DFT results

compound & space group & theory & elastic Debye temperature [K] \\
\hline
KNa2Cu3P2 & R-3m & PBEsol & 318.1 \\
Ta2MoIr & #123 & PBEsol & 312.9 \\
Hg2Pb2AsP2Sb & #5 & PBEsol & 161.8 \\
CdAl2Se3Te & #1 & PBEsol & 222.6 \\